First-principles data

Crystal	Symmetry	System	Theory	Remark	Result	measured
GaAlB2P4	Amm2	-	DFT (PBEsol)	without LO-TO splitting	top optical phonon 671 cm-1	-
SnAu2Cu3	C2/m, no. 12	biaxially strained by -2% in the (010) plane	DFT (r2SCAN)	without LO-TO splitting	top optical phonon 186 cm-1	-
MgCd2HgSe4	P3m1	-	DFT (PBEsol)	-	lowest optical phonon at the zone centre (negative if imaginary) 22.64 cm⁻¹; mean lattice thermal conductivity at 300 K 2.351 W/(m K); lattice thermal conductivity across the c axis at 300 K 2.756 W/(m K); lattice thermal conductivity along the c axis at 300 K 1.540 W/(m K); mean lattice thermal conductivity at 300 K with a single isotope of each element 2.396 W/(m K)	-
Sc2PbZrO6	R3	-	DFT (PBEsol)	-	lowest optical phonon at the zone centre (negative if imaginary) 85.06 cm⁻¹; mean electronic relative permittivity 5.573; long-wavelength refractive index (mean over directions) 2.361; birefringence (extraordinary less ordinary index) -0.070	-
fergusonite NbLaO4	C2/c, no. 15	-	DFT (PBEsol)	-	static permittivity 23.9	static permittivity = 19.3 (ceramic, microwave frequency)
VCa2N3	C2/c, no. 15	lattice fixed to that of Ca2NbN3	HSEsol	without LO-TO splitting	top optical phonon 786 cm-1	-
Sn3InAg2	Fmm2, no. 42	-	PET-OMat-S (machine-learned potential)	-	bulk modulus 55 GPa	-
Cu3AgIn	Cm	at 5 GPa	vdW-DF3-opt1	-	density of states within about 0.2 eV of the Fermi level 0.274 states/eV per atom	-
Ga2CoNb	P4/mmm, no. 123	lattice fixed to that of VCoGa2	HISS	-	calculated band gap 0.00 eV	-
Mg2Ti3	R-3m, no. 166	-	TM	-	volume 18.4 Å³/atom	-
Heusler InCu2Ti	-	-	DFT (PBEsol)	-	elastic constant C44 91.38 GPa; Poisson's ratio (Hill average) 0.330; longitudinal speed of sound in a polycrystal 4.995 km/s; transverse speed of sound in a polycrystal 2.519 km/s; elastic Debye temperature 343.7 K	-
W3Zr2N5	P-6m2, no. 187	-	PET-MAD-S 1.6 (machine-learned potential)	-	volume 10.9 Å³/atom	-
W2SO5	P4mm, no. 99	-	DFT (r2SCAN)	-	hole mass (harmonic mean over directions) 1.355 m_e; highest zone-centre vibration of the computed cell 1059 cm⁻¹	-
PbBa2F6	Immm, no. 71	biaxially strained by +0.8% in the (010) plane	optB88-vdW	without LO-TO splitting	top optical phonon 314 cm-1	-
ZnAg2SiSe4	I-4, no. 82	-	DFT (r2SCAN)	-	mean electron mass 0.14 m_e	-
SiSSe	C2/m, no. 12	-	vdW-DF3-opt1	doubtful: it relaxed to a cell whose proportions differ from the given one's by over 8%	volume 25.6 Å³/atom	-
ScGaAlN3	Imm2	at 5 GPa	PET-OMAD-S (machine-learned potential)	-	mean lattice thermal conductivity at 300 K 10.24 W/(m K); mean lattice thermal conductivity at 300 K with a single isotope of each element 10.27 W/(m K)	-
HgSr2O2Cl2	C2/m, no. 12	biaxially strained by +1% in the (001) plane	DFT (PBEsol)	-	lowest optical phonon at the zone centre (negative if imaginary) 55.73 cm⁻¹; mean electronic relative permittivity 3.576; long-wavelength refractive index (mean over directions) 1.891	-
AlGa5N6	Pmm2, no. 25	-	HSEsol+SOC	-	calculated smallest direct gap 3.272 eV	-
ordered Ba0.5Ca0.5As	P-6m2, no. 187	-	DFT (r2SCAN)	doubtful: the gap is so narrow that the bands may be inverted	hole mass (harmonic mean over directions) 0.685 m_e	-
CuPt2W	P4/mmm, no. 123	biaxially strained by +1.5% in the (100) plane	HISS+SOC	-	calculated band gap 0.00 eV	-
LuWN3	Ama2	-	DFT (PBEsol)	-	lowest optical phonon at the zone centre (negative if imaginary) 68.28 cm⁻¹; mean electronic relative permittivity 7.860; long-wavelength refractive index (mean over directions) 2.804	-
In2Rb2As2O	C2/m, no. 12	-	DFT (PBEsol)	-	volume 27.1 Å³/atom	-
TaVTiC3	Imm2, no. 44	-	DFT (r2SCAN)	-	volume 10.1 Å³/atom	-